* vacancy of O at the head-to-tail 90° domain wall on (011) in polar orthorhombic (Pca21) HfO2, a twin that exchanges b and c, by the operation (a,c,b), charge 0, defect at (0.25, 0.75, 0.25) of the non-polar parent's cell, O site 3-fold in one domain and 4-fold in the other, one defect per 74 Å² of wall, wall moving with oxygen staying in its cation tetrahedron: HSE06 on r2SCAN+rVV10 geometries (remark: not checked against measurements; the wall slides freely from some places) highest overall climb for the wall to pass the defect (easier direction) 0.304 eV, highest overall climb for the wall to pass the defect (harder direction) 0.560 eV